Ag3Sc3SnSe8 [R-3m]; HSE06; calculated band gap: 0.40 eV
Ca2Pt7Si12 [P-3]; r²SCAN; unscreened plasma energy of free electrons: 3.40 eV; least unscreened plasma energy over polarisations: 2.60 eV; lowest plasmon: 19.19 eV; sunlight absorbed by an opaque piece: 46 %; daylight through a 10 nm film: 22 %; width of hyperbolic range: 0.00 eV